At the DD-RSH-CAM level, As on Se's site in Ge4SeS3 (space group P-1) (an ordered alloy) (remark: this method missed its lab check) shows a most positive thermodynamically stable charge state of 0.00 e and a lowest stable charge state of -1 e. At the r²SCAN with HSE06 band edges level, Wᵢ in MgZn₃Se₄ (space group #215) (an ordered alloy) (remark: a lower state may be missing) shows a most positive thermodynamically stable charge state of 3 e and a lowest stable charge state of -1 e. According to DD-RSH-CAM, Mgᵢ in Ga₃AlP₄ (space group #215) (an ordered alloy) (remark: a further charge may be stable; a lower state may be missing; this method missed its lab check) has a most positive thermodynamically stable charge state of 2 e and a lowest stable charge state of 0.00 e. According to r²SCAN with HSE06 band edges, Ni_Si in HfSiO₄ (space group #141) (remark: a charge may not be stable; a lower state may be missing; the carriers may be the host's own; this method missed its lab check) has a most positive thermodynamically stable charge state of 2 e.